{"compound": "Sn3HfF10", "space_group": "Pmmm, #47", "system": "at p = 12 GPa", "method": "PBE", "longest distance from Hf to its first shell of neighbours [Å]": 2.150, "change in volume [%]": -11.24}
{"compound": "ScHf2Nb", "space_group": "Pmm2, #25", "method": "PBE", "longest distance from Hf to its first shell of neighbours [Å]": 3.277}
{"compound": "Hf6CN5", "space_group": "C2/m, #12", "system": "under uniaxial strain of -1.6% in the [100] direction", "method": "r²SCAN", "longest distance from Hf to its first shell of neighbours [Å]": 2.292, "mean transverse strain [%]": 0.308}
{"compound": "HfTiSiGe", "space_group": "Pmm2, #25", "method": "PBE", "longest distance from Hf to its first shell of neighbours [Å]": 3.191}
{"compound": "ordered Hf0.5Ti0.5Se2", "space_group": "Cmmm, #65", "method": "r²SCAN", "longest distance from Hf to its first shell of neighbours [Å]": 2.714}
{"compound": "Hf3Nb2Mo3N8", "space_group": "Pm", "system": "+1.5% uniaxial strain along [100]", "method": "PBEsol", "longest distance from Hf to its first shell of neighbours [Å]": 2.296, "mean transverse strain [%]": -0.400}
{"compound": "KBiHf2O6", "space_group": "Amm2, #38", "system": "+1.5% equibiaxial strain in (100)", "method": "PBEsol", "longest distance from Hf to its first shell of neighbours [Å]": 2.186, "strain normal to the (100) plane [%]": -0.836}
{"compound": "ordered Hf0.5Ti0.5Si2", "space_group": "Amm2, #38", "system": "under uniaxial strain of -1.5% in the [001] direction", "method": "PBE", "longest distance from Hf to its first shell of neighbours [Å]": 2.985, "mean transverse strain [%]": 0.315}